DFT results

Task: estimate the HSE06 result for rocksaline MgWN₂.
Answer: calculated least direct gap 2.40 eV and calculated band gap with spin-orbit coupling 1.58 eV

Task: estimate the r2SCAN result for the AgSbSiO₅(111̄) surface [#15].
Answer: surface energy 1.15 J/m2

Task: estimate the HSE06 result for In₇AlAs₈ [#111].
Answer: calculated band gap with spin-orbit coupling 0.59 eV

Task: estimate the HSE06 result for Tb₃BiO₇ [#63].
Answer: volume 13.9 Å³/atom

Task: estimate the r2SCAN result for CaBe2N2 [I4/mcm].
Answer: bulk modulus 121 GPa

Task: estimate the r2SCAN result for LuNi [Pnma].
Answer: density 10.54 g/cm³, energy above competing phases -48 meV/atom, cohesive energy 4.94 eV/atom and states at Fermi level 0.58 per eV per atom

Q: What does r2SCAN give for Ti₃TaNi₁₂ [#229]?
A: The formation energy is -0.38 eV/atom.

Task: estimate the r2SCAN result for NbMo₆S₈ [#2].
Answer: volume 18.7 Å³/atom

Q: What does r2SCAN give for CaSc₄InN₃ [#63]?
A: The formation energy is -1.54 eV/atom.

Q: What does r2SCAN give for the (01-12) surface of Be2SiO4 [R-3]?
A: The surface energy is 1.43 J/m2.

Task: estimate the r2SCAN result for Ca₃MoO₆ [#148].
Answer: volume 13.8 Å³/atom

Task: estimate the r2SCAN result for a neutral Si vacancy in Gd8Si4O19 [P21] (Si-rich).
Answer: formation energy 0.38 eV

Task: estimate the r2SCAN+rVV10 result for CsMo35Sb14P28 [P-6].
Answer: bulk modulus 47 GPa

Task: estimate the r2SCAN result for W₂ReSi [#129].
Answer: density 16.48 g/cm³, energy above competing phases 39 meV/atom, cohesive energy 7.17 eV/atom and states at Fermi level 0.55 per eV per atom

Task: estimate the RPBE result for the TiRu₂Ga₂(001) surface [#139] (slab: large).
Answer: adsorption energy of H by RPBE -0.10 eV, adsorption energy of CO by RPBE -0.14 eV and adsorption energy of H less that of CO by RPBE 0.04 eV

Task: estimate the HSE06 result for Mg₈Mo₁₆O₅₅Te [#1].
Answer: volume 16.4 Å³/atom